Computed values

| crystal | space group | functional | wavenumber of the lowest-lying optical phonon at the Brillouin zone centre (negative if imaginary) [cm^-1] |
|---|---|---|---|
| CoNi8 | I4/mmm | SevenNet-0 (machine-learned potential) | 174.1 |
| Cs2Li4WO6 | P-3m1 | PET-OMat-S (machine-learned potential) | -92.51 |
| Cs2SnClBr5 | I4mm | GGA-PBEsol | 28.86 |
| AgMnAuAsTe4 | I-4 | PET-OMat-S (machine-learned potential) | 27.42 |